| compound | symmetry | system | method | remark | result |
|---|---|---|---|---|---|
| AgMoO3 | Pm-3m | - | PBEsol | - | wavenumber of the lowest-lying optical phonon at the Brillouin zone centre (negative if imaginary) 91.13 1/cm |
| NiAs-type molybdenum mononitride | - | - | LDA | - | density of states N(E) averaged over approximately E_F ± 0.2 eV 0.465 states/eV per atom; average v_F 6.969 10⁵ m/s |
| WTi3O8 | Cmmm | - | PBE | - | magnetization M 0.06 μ_B/atom |
| beta-NaFeO2-type magnesium silicon nitride | - | uniaxial strain ∥ [100]: +2% | PET-OMat-S (machine-learned potential) | - | atomic volume 11.0 Å^3/atom |
| rhenium ditelluride | - | two-dimensional structure | PBEsol | without LO-TO splitting | highest-frequency Γ mode without LO–TO splitting 228 1/cm |
| CdHgSeTe | R3m | biaxially strained by +2% in the (0001) plane | Stillinger-Weber (force field) | - | wavenumber of the lowest-lying optical phonon at the Brillouin zone centre (negative if imaginary) 51.85 1/cm |
| B5NP2As2 | R3m | - | PBE | - | ΔE_f -0.06 eV atom⁻¹ |
| SrAl2ZrO6 | R32 | - | PBE | - | mass density 5.186 g/cm³; mean nearest-neighbor separation 1.976 Å; lattice constant a 5.311 Å; cell length c 12.93 Å; mean bond length between the Zr site and its 3 nearest neighbours 2.076 Å |
| titanium orthosilicate | C2 | biaxially strained by -1% in the (010) plane | rigid-ion Morse (force field) | - | atomic volume 13.7 Å^3/atom |
| Si2GeN4 | P1 | uniaxial strain ∥ [010]: +0.5% | r²SCAN | - | wavenumber of the lowest-lying optical phonon at the Brillouin zone centre (negative if imaginary) 152.7 1/cm; average ε_∞ 4.261; orientationally averaged refractive index in the long-wavelength limit 2.064 |
| ZrTiPb2 | Pmma | uniaxial strain ∥ [100]: +3% | PBE | - | density of states N(E) averaged over approximately E_F ± 0.2 eV 0.542 states/eV per atom |
| PtCoGeSi | Pm | - | PBEsol | - | atomic volume 13.7 Å^3/atom |
| LaPd2Si2 | I4/mmm | +1.5% biaxial strain in the (001) plane, other dimensions held | PBE | - | mean nearest-neighbor separation 2.650 Å; shortest Si–neighbor distance in the first coordination shell 2.438 Å; longest Si bond length in the first coordination shell 2.529 Å |
| ZnGeN2 | R3m | +2% uniaxial strain along [0001] | PBEsol | - | wavenumber of the lowest-lying optical phonon at the Brillouin zone centre (negative if imaginary) 120.5 1/cm |
| SrSc2TiO6 | Imm2 | - | PBEsol | - | effective mass of electrons 3.46 m₀ |
| Mo2Ru | Fm-3m | at 3 GPa | PBEsol | - | calculated E_g 0.00 eV |